Computed values

When CH₃C on CoSi(100) with mixed Co/Si termination (1.17 nm² of surface per periodic cell) is calculated with optB88-vdW//rev-vdW-DF2 (remark: not checked against measurements), the E_form per adsorbate (mean, 0.9 nm⁻², reference states CH₄(g), H₂(g)) is 1.80 eV, the E_form per adsorbate (mean, 2.6 nm⁻², reference states CH₄(g), H₂(g)) is 1.75 eV, the E_form per adsorbate (mean, 4.3 nm⁻², reference states CH₄(g), H₂(g)) is 1.87 eV, the E_form per adsorbate (mean, 5.1 nm⁻², reference states CH₄(g), H₂(g)) is 1.89 eV, the E_form per adsorbate (mean, 6.0 nm⁻², reference states CH₄(g), H₂(g)) is 2.09 eV and the E_form per adsorbate (mean, 6.8 nm⁻², reference states CH₄(g), H₂(g)) is 2.21 eV.